Computed values

Se$_2$Te (space group R$\bar{3}$m, #166) / HSE06+D3 / calculated direct band gap: 0.621 eV
Ti2TaRh3 (space group P4/mmm) / DFT (r2SCAN) / density of electronic states g(E) within roughly 0.2 eV on either side of the Fermi level: 0.943 states/eV per atom
Hf$_5$Si$_3$ (space group P6$_3$/mcm, #193), Fe substituting for Si, x_Fe = 16.7% / TASK (remark: doubtful: the run may have ended in a false, metastable or unconverged electronic or spin state) / density of electronic states g(E) within roughly 0.4 eV on either side of the Fermi level: 0.617 states/eV per atom / spin polarization near E$_F$: 0.58 % / total magnetization of the cell: 0.178 Bohr magnetons / maximum local spin moment: 0.060 Bohr magnetons
ordered In$_{0.1}$Ga$_{0.1}$Al$_{0.8}$As$_{0.8}$Sb$_{0.2}$ (space group Pm, #6) / DFT (r2SCAN) / electron band mass: 0.12 m_e
S$_8$Se$_2$Sn$_4$Ti (space group C2/m, #12) / DFT (LDA) (remark: doubtful: it includes the strain energy of another functional's geometry) / ΔE$_f$: -0.6 eV/atom
NiPt$_3$W, (010) film, approximately 14 Å thick, indexed in the ordered unit cell, with Pd on the outermost Pt sites / hybrid DFT (HSE06) / calculated energy band gap: 0.0 eV
As$_2$Mn$_3$SiTi$_3$ (space group P$\bar{6}$2m, #189), Sb substituting for As, substitution level 1/6 / DFT (r2SCAN) (remark: doubtful) / density of electronic states g(E) within roughly 0.4 eV on either side of the Fermi level: 0.645 states/eV per atom / spin polarization near E$_F$: -17.49 % / total magnetization of the cell: 22.97 Bohr magnetons / maximum local spin moment: 3.321 Bohr magnetons
CoPt$_2$Zr (space group P4/mmm, #123) / DFT (r2SCAN) / length of lattice vector a: 3.921 angstrom / unit cell dimension c: 3.973 angstrom
hexagonal lithium peroxide (space group P6$_3$/mmc, #194), Zn substituting for Li (site 1 of 2), substitution level 1/36 / hybrid DFT (HSE06) / length of lattice vector a: 3.120 angstrom / unit cell dimension c: 7.702 angstrom / mean distance between the dopant and its 6 nearest neighbours: 2.132 angstrom / volumetric strain based on volume per atom: 1.353 %
ordered IrIn$_{0.2}$Al$_{0.8}$ (space group P4/mmm, #123), (110) surface, thickness t = 8.4 Å / hybrid DFT (HSE06) / density of electronic states g(E) within roughly 0.2 eV on either side of the Fermi level: 0.346 states/eV per atom
La$_4$PdRh (space group P4/mcc, #124), (101) surface, thickness t = 4.7 Å / r2SCAN+SOC / calculated energy band gap: 0.0 eV
Mn$_4$RhTa$_5$ (space group P4/mmm, #123) / r2SCAN+rVV10 / calculated energy band gap: 0.0 eV